First-principles data

Q: What does ωB97M-V//r2SCAN+rVV10 give for acetone adsorbed on amorphous HfO2 with 6.7 OH per nm² (1.19 nm² cell) (remark: not checked against measurements; one patch of a glass that a learned potential made)?
A: The non-dissociative adsorption energy (negative if bound) is -1.11 eV.

Task: estimate the HSE06-D3(BJ)//r2SCAN+rVV10 result for tricarbonyl(trimethylenemethane)ruthenium adsorbed on a full inhibitor layer of 3-hexyne (bound by hexyne + H* → C6H11*; 2.7 per nm²), less one molecule per cell, on amorphous WO₃ surface bearing 4.1 OH groups per square nanometer, a model of the native oxide on W metal (slab cell with a surface area of 1.46 nm²) (remark: not checked against measurements; one patch of a glass that a learned potential made).
Answer: non-dissociative adsorption energy (negative if bound) -0.74 eV

Task: estimate the r2SCAN+rVV10 result for MoF6 adsorbed on hydroxylated wurtzite ZnO(0001), with 5.6 bridging OH per nm² (1.08 nm² cell) (remark: not checked against measurements; includes a rearrangement of the surface; the polar slab has an unscreened field).
Answer: non-dissociative adsorption energy (negative if bound) -3.33 eV

Q: What does rev-vdW-DF2//r2SCAN+rVV10 give for tetrakis(dimethylamido)hafnium adsorbed on a full inhibitor layer of acetylacetone (enol) (bound by Hacac + OH* → C5H7O2* + H2O; 2.5 per nm²) on model Ru native oxide: disordered RuO₂ overlayer on Ru(0001), 3.8 OH per nm² (slab cell with a surface area of 1.57 nm²) (remark: not checked against measurements; its electronic state is in doubt; one patch of a glass that a learned potential made)?
A: The non-dissociative adsorption energy (negative if bound) is -1.14 eV.